Calculated properties

A scandium-for-hafnium substitution neighboring a silicon-for-hafnium substitution in o-HfO₂ (space group Pca2₁) (charge 0, spin 1/2, about C1 symmetry, nucleus: Si with 6 O at 1.77 to 1.87 Å, part of the defect, 1.77 Å from the atom with the most spin) was studied in DD-PBE0 on HSE06 geometries (remark: a lower, rearranged state exists; the electron may be partly the host's own), where its site spin magnetisation (Voronoi-cell integration) equals -0.013 electrons.
Within HSE06, carbon on the silicon site neighboring carbon on the silicon site in 4H-SiC (space group P6₃mc) (4H polytype, charge +1, spin 1/2, on the quasi-cubic site of Si and the quasi-cubic site of Si, about C1 symmetry, nucleus: Si with 4 C at 1.88 to 1.92 Å, 4.29 Å from the atom with the most spin) is found to have a site spin magnetisation (Voronoi-cell integration) of 0.014 electrons, a net s-electron spin within the atom's projector augmented-wave sphere of 0.002 electrons, a net p-electron spin within the atom's projector augmented-wave sphere of 0.007 electrons and a d-orbital spin population in the atom's PAW sphere of 0.001 electrons.
Within r2SCAN on HSE06 geometries, a chromium-for-hafnium substitution in HfZrO₄ (space group Pc) (polar orthorhombic phase, Hf and Zr in alternate (001) planes, charge 0, spin 1, about C1 symmetry, nucleus: Zr with 7 O at 2.04 to 2.33 Å, 3.34 Å from the atom with the most spin) is found to have a site spin magnetisation (Voronoi-cell integration) of 0.005 electrons.